[DFT-r2SCAN] ThCr2Si2-type Co2BaAs2: energy of formation = -0.63 eV/atom
[PET-MAD, harmonic, on a structure that the potential relaxed and DFT didn't] AgAsSe3 [Cmce]: lowest optical phonon at Γ (negative if imaginary) by a learned potential = 19 cm⁻¹, highest phonon at Γ without the LO shift by a learned potential = 284 cm⁻¹, lowest phonon among the waves that double the cell (negative if imaginary) by a learned potential = 13 cm⁻¹, most imaginary phonon (negative, or 0 if there is none) by a learned potential = 0 cm⁻¹, top of the phonon spectrum by a learned potential = 288 cm⁻¹, mean phonon frequency by a learned potential = 122 cm⁻¹
[PBEsol+DMFT at 600 K with a fixed double counting, paramagnetic] Mn3Mo2W2 [P6/mmm, No. 191]: paramagnet's gap by DMFT = 0.0 eV, mass enhancement by DMFT = 1.88, electronic heat capacity coefficient γ by DMFT, per formula unit = 50.2 mJ/(mol K²), largest instantaneous local moment along one axis by DMFT = 2.25 μB, paramagnet's largest lasting local moment along one axis by DMFT = 0.98 μB
[DFT-r2SCAN] CrMoN2 [P-1]: volume = 9.5 Å³/atom
[r2SCAN+rVV10] B-Ta2O5 [C2/c, No. 15]: mean voltage with Li down to 0.05 V = 0.81 V, capacity for Li down to 0.05 V = 607 mAh/g, change of volume with Li down to 0.05 V = 88 %
[DFT-r2SCAN] Sc2PdBaO6 [P-1, No. 2]: computed band gap = 1.81 eV
[DFT-r2SCAN] VZr2Si [Pbcm, No. 57]: density = 6.00 g/cm³, energy above competing phases = 37 meV/atom, cohesive energy = 5.76 eV/atom, states at Fermi level = 0.61 per eV per atom
[r2SCAN+rVV10] SnGd2O5 [R-3m, No. 166]: net moment = 0.00 μB/atom
[DFT-HSE06] MnNi4MgO7 [C2/m, No. 12]: computed least direct gap = 2.95 eV, density = 5.70 g/cm³
[r2SCAN+U] Na2CoC2O6 [R-3, No. 148]: largest atomic moment = 2.64 μB, magnetisation = 0.00 T, lead of parallel spins over the best other order = -5 meV per magnetic atom
[PBEsol+DMFT at 600 K with a fixed double counting, paramagnetic] Ni6PdPt [Fm-3m], double counting: fixed, bands: pbesol, kelvin: 600: paramagnet's gap by DMFT = 0.0 eV, mass enhancement by DMFT = 2.00, electronic heat capacity coefficient γ by DMFT, per formula unit = 117.3 mJ/(mol K²), paramagnet's largest lasting local moment along one axis by DMFT = 0.30 μB, largest instantaneous local moment along one axis by DMFT = 1.05 μB
[DFT-r2SCAN] Ge3MoO9 [P1]: energy of formation = -1.77 eV/atom
[r2SCAN+U] Li2MnC2O7F [P-1]: energy of formation = -1.83 eV/atom
[r2SCANh] Ag2InAlO4 [P-3m1]: computed band gap = 1.93 eV
[r2SCAN+U] CrMnOF2 [P1, No. 1]: density = 4.19 g/cm³, energy above competing phases = 94 meV/atom
[DFT-r2SCAN] Fe3N2S [Cmc2_1, No. 36]: largest atomic moment = 3.22 μB, magnetisation = 0.00 T
[DFT-r2SCAN] ordered Cs0.5Rb0.5Au [R-3m, No. 166]: density = 5.65 g/cm³, energy above competing phases = 67 meV/atom, cohesive energy = 2.34 eV/atom
[DFT-r2SCAN] Mn2HoSi2 [I4/mmm, No. 139] (remark: 4f levels left out): computed band gap = 0.00 eV
[r2SCAN+rVV10] MnS2 [Fd-3m] (remark: the magnetic order is undecided): largest atomic moment = 3.01 μB, magnetisation = 0.64 T, size of the spin polarisation at Fermi level = 38 %, lead of parallel spins over the best other order = 2 meV per magnetic atom; vs observed: MnS2 (Pa-3): ordered moment 5 μB (for Mn, 4.2 K)
[r2SCAN+rVV10] Sn3SbAs [C2/c]: density = 6.77 g/cm³, energy above competing phases = 28 meV/atom, cohesive energy = 3.27 eV/atom, states at Fermi level = 0.32 per eV per atom
[DFT-HSE06] Ni10Co7Fe6Si7O40 [Cm]: computed band gap = 2.28 eV
[DFT-r2SCAN] Zr2GeO2 [Pmma, No. 51]: energy of formation = -2.54 eV/atom
[DFT-HSE06] Zn2SiO4 [Imma]: computed least direct gap = 4.63 eV; vs observed: Zn2SiO4 (willemite, R-3): band gap 5.4 eV
[PET-MAD, harmonic, on a structure that the potential relaxed and DFT didn't] In2PdSe4 [P2_1/c, No. 14]: lowest optical phonon at Γ (negative if imaginary) by a learned potential = 25 cm⁻¹, highest phonon at Γ without the LO shift by a learned potential = 246 cm⁻¹, lowest phonon among the waves that double the cell (negative if imaginary) by a learned potential = 10 cm⁻¹, most imaginary phonon (negative, or 0 if there is none) by a learned potential = 0 cm⁻¹, top of the phonon spectrum by a learned potential = 246 cm⁻¹, mean phonon frequency by a learned potential = 138 cm⁻¹
[DFT-r2SCAN] Mn3MoSm2Ge4 [P-4m2, No. 115]: density = 7.58 g/cm³, energy above competing phases = 24 meV/atom, states at Fermi level = 0.51 per eV per atom
[r2SCAN+rVV10] NbSeO4 [Pmm2, No. 25]: energy of formation = -1.84 eV/atom
[r2SCAN+U] CrFeO3 [R-3, No. 148]: density = 4.85 g/cm³, energy above competing phases = 86 meV/atom; vs observed: CrFeO3 (R-3c): density 5 g/cm³
[r2SCAN+rVV10] Sn2Au2O3 [P1, No. 1]: net moment = 0.00 μB/atom
[LAK] AlP [Pbam, No. 55]: density = 2.27 g/cm³, energy above competing phases = 43 meV/atom; vs observed: AlP (sphalerite, F-43m): density 2.36 g/cm³ (X-ray density)
[DFT-r2SCAN] ordered Hf0.5Ti0.5Mn2 [R3m, No. 160]: volume = 14.9 Å³/atom
[r2SCAN+rVV10] SnCa2S4 [P2_1/m, No. 11], non-spin-polarized: volume = 22.8 Å³/atom
[DFT-r2SCAN] PtLa2O5 [I4/mcm, No. 140]: density = 7.11 g/cm³, energy above competing phases = 175 meV/atom, cohesive energy = 5.91 eV/atom, states at Fermi level = 0.32 per eV per atom